Simulation summary

[transition-state theory on optB88-vdW//r2SCAN+rVV10 (no better than guessing on published processes)] bare Ru(0001) versus amorphous SiO2 with 4.1 OH per nm², initial uptake of (1-ethyl-1,4-cyclohexadiene)(ethylbenzene)ruthenium after the inhibitor acetic acid (100 Pa; a layer with a one-molecule gap in each cell wherever it stays), precursor at 10 Pa (remark: r2SCAN+rVV10 missed its lab check on sticking probabilities; first steps on ideal surfaces, not a film's selectivity; one patch of a glass that a learned potential made; the limits are for a further step that takes 1 s or no time; the reference surface relaxed to a lower form; the slab has a lower form; this approach missed its lab check on selectivity; uptake on Ru(0001) is rough; uptake on SiO2 is rough): lower limit of log10 of the uptake-rate ratio Ru(0001)/SiO2 at 150 °C = -14.6, orders of magnitude by which uptake on Ru(0001) is faster than on SiO2 at 150 °C, upper limit = -9.9